Simulation summary

isolated neutral Au–Hg atom pair, lowest electronic state found, classical scattering by the repulsive part of the potential, by centre-of-mass energy / scalar-relativistic ωB97M-V (remark: not checked against measurements) / cross section for momentum transfer at an energy of 100 eV 6.15 Å² / cross section for momentum transfer at an energy of 300 eV 4.06 Å² / cross section for momentum transfer at an energy of 1000 eV 2.38 Å² / cross section for momentum transfer at an energy of 3000 eV 1.38 Å²
F_i at the Σ5 (210)[001] STGB in RuAl (CsCl type), 0.84 solute atoms per nm² / RPBE (remark: not checked against measurements) / segregation energy at the most favorable site relative to the corresponding bulk RuAl site, negative if segregating -1.83 eV
cubic Rh (elemental rhodium) [No. 225], titanium–vacancy defect pair (Ti_Rh–V_Rh), in the lowest form on its migration path / PBEsol (remark: a rival form or path lies close; this method missed its lab check) / P_min, lowest principal value of the elastic dipole tensor Pij (P > 0 for expansion) -7.8 eV / intermediate principal elastic dipole component (sign convention: positive = expansive) -6.4 eV / largest principal value of the elastic dipole tensor (positive for lattice expansion) -6.2 eV
AlN(0001) with three NH₂ and one NH₃ per four surface Al atoms, reaction N-H* + MoF6 → N-MoF5* + HF, 1.00 nm² cell / rev-vdW-DF2//r2SCAN+rVV10 (remark: r2SCAN+rVV10 missed its lab check on barriers; a lower path may exist; a proton moves first, over the path's highest saddle; includes a surface proton's move; other bonds change too; the polar slab has an unscreened field) / reaction barrier from the adsorbed state 0.42 eV
shorted thin-film capacitor of wurtzite-structured AlN(0001) with O-terminated IrO₂(101) as top and bottom electrodes, 8 cation planes thick, rutile IrO2 strained to fit the film, single domain, polarized from bottom to top, with one N moved from the film's outermost layer into the electrode at the top interface, one per 50 Å², neutral cell, planes counted from the interface that the polarization points away from / r2SCAN+rVV10 (remark: not checked against measurements; an electrode reconstructed; the vacancy moved or changed its form; the defect is spread over several sites) / layer-projected DOS at the Fermi energy, cation layer 7 0.0032 per eV per cation / layer-projected DOS at the Fermi energy, cation layer 8 0.014 per eV per cation
Σ21(541)[1̄11] STGB in fcc Au / r2SCAN (remark: not checked against measurements) / work of separation of the perfect crystal along the grain boundary planes 2.13 J m-2
trigonal W₂C (tungsten hemicarbide) [No. 162], cobalt on the carbon site (Co_C), the lowest of the inequivalent sites, rich limits set by the pure elements or spontaneous vacancies, ignoring other compounds / RPBE on r2SCAN geometries (remark: not checked against measurements) / E_sol(Co), W-rich, μ_Co = E_bulk(Co) 3.24 eV / E_sol(Co), C-rich, μ_Co = E_bulk(Co) 3.34 eV
amorphous InGaZnO4 (cooled at 3 K/ps), O vacancy (charge +1; the missing O was bonded to 1 In, 1 Ga and 2 Zn; nearest metals Zn at 1.9 Å, Ga at 2.0 Å, In at 2.5 Å, Zn at 2.9 Å and Ga at 3.7 Å) / HSE06 on r2SCAN geometries (remark: not checked against measurements; a learned potential made the glass; this form is never the stable one in HSE06) / second-moment width √M2 of the full In, Ga and H ESR hyperfine envelope 127.6 mT / rms EPR linewidth ΔB_rms (whole pattern, In, Ga and H hyperfine structure, top-contributing nucleus left out) 14.8 mT / participation ratio P of the spin distribution (~170-atom cell, whole cell = 1) 0.027
surface step CH₃OH* + I* → CH₃O* + HI* on the (110) face of molybdenum / RPBE//rev-vdW-DF2 / ΔE‡ from the separately adsorbed reactants 1.52 eV
alpha-gallium mononitride, hydrogen on the nitrogen site (H_N), neutral, H relaxed off the site, like an interstitial beside a vacancy / HSE06 (remark: from a small supercell, whose images affect the defect strongly) / d(H–Ga) for the 2 closest Ga neighboring H or its starting site 1.68 angstrom / H–Ga stretching force constant for the 2 nearest Ga atoms among the neighbors of H and of its initial site 3.7 eV/Å² / d(H–N) for the 4 closest N neighboring H or its starting site 2.55 angstrom / H–N stretching force constant for the 4 nearest N atoms among the neighbors of H and of its initial site 2.5 eV/Å² / distance r(H–Ga) to the 3rd nearest of the Ga atoms adjacent to H or to its site before relaxation 2.70 angstrom / k_stretch(H–Ga) for the 3rd closest Ga to H among those adjacent to it or to its initial site 0.5 eV/Å²
CH₂CHCHC(ads) → CHCHCHC(ads) + H(ads) on NiAl(110) with mixed Al/Ni termination / r2SCAN+rVV10//rev-vdW-DF2 (remark: the same calculation in rev-vdW-DF2 missed its lab check) / barrier height from the adsorbed reactant to the transition state 0.44 eV
reaction CH₃CNC* → CH₃C* + CN* on Ni-terminated δ-Ni₂Si(100) (axes b < a < c) / optB88-vdW//rev-vdW-DF2 (remark: not checked against measurements) / energy change of the surface reaction, each species adsorbed on its own -0.41 eV
aqueous conversion of [MoO2(C6H4NO2)(OH)(H2O)] (distorted octahedral, singlet, ligand bound by 1 carboxyl O and 1 ring N) to [MoO2(C6H4NO2)(OH)] (trigonal bipyramidal, singlet, ligand bound by 1 carboxyl O and 1 ring N), balanced by liquid water; ligand, in any protonation state: picolinate / PBE0-D3(BJ)/SMD//B3LYP-D4 with no outer waters (remark: not checked against measurements) / ΔG° at 25 °C 5.6 kJ/mol
otherwise pristine GaAs(001)-(2×4)β2, reaction AsH2* → AsH* + H* (decomposition of an adsorbed fragment; the group's H moves to a surface As atom that is three or more bonds from its site, and its As atom bonds to a surface Ga atom that is two bonds from its site) at a threefold atom at the trench's edge and the dimer atom that it bears (Ga-AsH2 and As-H), 2.55 nm² cell / transition-state theory on RPBE//r2SCAN+rVV10 (remark: r2SCAN+rVV10 missed its lab check on barriers) / log₁₀ of the first-order rate constant for barrier crossing at 400 °C, in s⁻¹ 1.9 / log₁₀ of the first-order rate constant for barrier crossing at 550 °C, in s⁻¹ 3.8 / log₁₀ of the first-order rate constant for barrier crossing at 700 °C, in s⁻¹ 5.1
the gas-phase dissociative ionization e⁻ + Ru(CO)3(NH3) → Ru(CO)3⁺ + NH3 + 2 e⁻ / r2SCAN-D4//ωB97X-D3(BJ) (remark: not checked against measurements) / thermodynamic threshold (T = 0 K) 9.18 eV
bare Si(100), with buckled dimers (p(2×2)), N atom (bonded to O and N, and to Si of the surface) of intact adsorbed N2O, coverage 0.85 per nm² / r2SCAN ΔSCF on r2SCAN+rVV10 geometries (remark: not checked against measurements; at best metastable, as a reacted form is lower; less sure, as electrons probably drifted into a level that the hole pulls down) / core-level N 1s binding-energy shift (relative to N bonded to N and O in gaseous N2O) -5.75 eV / final-state (screening) part of the N 1s shift (relative to N bonded to N and O in gaseous N2O) -4.33 eV
the reaction CH3CHCO* + O* → CH2CHCO* + OH* on Co(0001) / optB88-vdW//rev-vdW-DF2 (remark: the same calculation in rev-vdW-DF2 missed its lab check) / ΔE‡ from the separately adsorbed reactants 1.42 eV
tetragonal BiO₂Y₂ [No. 139], r2SCAN structure / HSE06 + Boltzmann transport with a constant mean free path (remark: not checked against measurements) / Δρ⊥/ρ0 (orbital, averaged over three axes, Bλ = 100 T·nm) 0.50 % / Δρ⊥/ρ0 (orbital, averaged over three axes, Bλ = 1000 T·nm) 21 % / longitudinal orbital MR ratio [ρ(B) − ρ(0)]/ρ(0) at Bℓ = 100 T nm, three-axis mean 0.19 % / longitudinal orbital MR ratio [ρ(B) − ρ(0)]/ρ(0) at Bℓ = 1000 T nm, three-axis mean 5.2 %
hydroxylated α-Al₂O₃(0001) termination with 15.3 μ-OH/nm², Ge atom (bonded to 2 Cl, and to O of the surface) of intact adsorbed GeCl2, coverage 0.73 per nm² / r2SCAN ΔSCF on r2SCAN+rVV10 geometries (remark: its lab check passed, but had no case like this; a 3p hole stands in for the 3d one) / binding energy Eb of the germanium 3d5/2 level with respect to the vacuum level of the surface without adsorbates (calibrated to one measured line) 35.32 eV
an O vacancy in a stack of amorphous Al2O3 between Mo(110) electrodes with 6.2 more O per nm², 1.2 Å from the electrode's outer plane at interface 1, at a site bonded to 1 Al + 3 Mo, 8.9×10¹³ per cm² / r2SCAN (remark: one site in one model; only its sign was checked against measurements) / ΔΦe, positive for increasing effective work function -0.03 eV
monoclinic HfZrO₄ (hafnium zirconate) [No. 7], sulfur on the oxygen site (S_O), polar orthorhombic phase, Hf and Zr in alternate (001) planes, charge +2, on the O site with 2 Hf at 2.04 to 2.13 Å and 1 Zr at 2.17 Å, atom: O with 1 S at 1.70 Å, 1 Hf at 2.09 Å and 1 Zr at 2.23 Å, 1.7 Å from the defect / r2SCAN / O Bader charge q (ground state) -1.19 e / Δq_Bader(O) relative to the pristine bulk 0.13 e
amorphous In-Ga-Zn oxide (In:Ga:Zn = 2:1:1), 36 In atoms, defect-free, quenched sample 6 / r2SCAN with semicore states (remark: such values missed their lab check, which had only other elements; a learned potential made the glass) / absolute indium-115 quadrupolar coupling C_Q averaged over all indium atoms 223 MHz / site-averaged magnitude of the ¹¹⁵In NMR quadrupolar coupling C_Q (14 sites with 5 O in the first coordination shell) 234 MHz / site-averaged magnitude of the ¹¹⁵In NMR quadrupolar coupling C_Q (21 sites with 6 O in the first coordination shell) 221 MHz
Y₃Al₅O₁₂ garnet, zinc on the yttrium site (Zn_Y) / DD-RSH-CAM (remark: a lower state may be missing; this method missed its lab check on levels) / zero-phonon line (ZPL) for electron capture at q = 0 5.53 eV / lattice relaxation energy for electron capture by the 0 charge state 1.46 eV / mean energy of the phonons coupled to electron capture by a center of charge 0 68 meV / classical NMP barrier (e⁻ capture, initial charge state 0) 2.83 eV / peak emission energy Eem for electron capture at charge 0 (if radiative) 4.07 eV / PL FWHM (300 K, electron capture, initial charge 0) 0.80 eV
Ru in place of one Si atom in the top plane of the Si-terminated MnP-type RhSi(011) surface, axes b < a < c / rev-vdW-DF2 / height h of Ru above the top atoms of the bare surface 0.37 angstrom / distance of Ru from the ideal lattice position 0.49 angstrom / distance between Ru and the closest Si atom 2.39 angstrom / distance between Ru and the closest Rh atom 2.52 angstrom / Bader net atomic charge Q(Ru) -0.08 e / max. host atom displacement 0.18 angstrom
scission of surface-bound Al(CH₃)Cl₂ into surface-bound AlCl₂ and CH₃ on the Al/Co termination of CoAl(110) / rev-vdW-DF2 (remark: this method puts whole depositions too far uphill) / energy change of the surface reaction, each species adsorbed on its own -0.36 eV
reaction Mo((CH3)3CN)2(HN(CH3)2)(N(CH3)2)N* → Mo((CH3)3CN)2(N(CH3)2)N* + HN(CH3)2* on Mo/N-terminated β-Mo2N(001) / optB88-vdW//rev-vdW-DF2 (remark: this method puts whole depositions too far uphill; the program warned about an electronic state) / energy change of the surface reaction, each species adsorbed on its own -1.47 eV
rutile TiO₂, (101) film strained 25% of the way to the lattice of MoO2, space group P1, the ideal rutile cell's axes / PBEsol (remark: the same calculation in PBEsol on the r2SCAN+rVV10 structure missed its lab check; its symmetry isn't settled) / ε∞ along a 7.03 / b-axis optical permittivity 7.11 / electronic (ion-clamped) permittivity along c 8.72
H/Ru(0001) (1 ML, fcc hollow), C atom (in C6H19N2Si, which has no bond to the surface; bonded to 3 H and N; C-N 1.49 Å; one of 3 alike) of reacted SiMe2(NMe2)2 (turned into C6H19N2Si (with H from the slab, with no bond to the surface)), coverage 0.99 per nm² / RPBE ΔSCF on r2SCAN+rVV10 geometries (remark: its lab check passed, but had no case like this; other products may be lower; the hole is probably overscreened in this small cell; a charge-transfer final state, so the main line may lie higher) / Fermi-referenced C 1s XPS binding energy calibrated to a single measured peak 287.18 eV
rearranged form of amorphous SiO2 with OH, recoil ejection of H from the surface, kick along the outward normal to the H atom, which has 1 H-O bond to the surface and is outermost, 1.45 nm² cell at 0 K, one trajectory after a recoil of 7.065 eV / r2SCAN molecular dynamics (remark: a learned potential made the glass) / m(H) within the atomic spheres at t = 1.51 fs 0.00 μB / m(H) within the atomic spheres at t = 3.28 fs 0.00 μB / m(H) within the atomic spheres at t = 6.06 fs 0.25 μB / m(H) within the atomic spheres at t = 11.09 fs 0.35 μB / m(H) within the atomic spheres at t = 18.79 fs 0.38 μB
wurtzite Al0.67Sc0.33N with La on 16.7% of the cation sites, (0001) film at +1% biaxial strain, one quasi-random Al24Sc16La8N48 cell, single domain / PBEsol (remark: not checked against measurements) / elastic constant C11 197 GPa / elastic constant C12 121 GPa / elastic constant C13 111 GPa / elastic constant C33 169 GPa / elastic constant C44 73 GPa
a Ga dangling bond (backed by two As and one O) near the interface of Al2O3 on cation-terminated In0.5Ga0.5As(001), 0.5 Å into the In0.5Ga0.5As from interface 2, the lower cation-terminated (001) face of In0.5Ga0.5As against Al2O3, total charge 0, reaction: Ga• + H2O → Ga-OH + H / HSE06 (remark: one path at one site in one model; the released atom ends up bonded, not free; the products have a lower arrangement; not checked against measurements) / reverse reaction barrier 0.31 eV
Si dangling bond (two Si and one O back bonds) near the interface of ZrO₂ on Si(001) with a SiO₂ interlayer, 0.5 Å into the Si from interface 4, the lower (001) face of Si against SiO2 / r2SCAN (remark: one site in one model; shallow levels aren't counted) / stable charge state throughout the Si band gap 0.00 e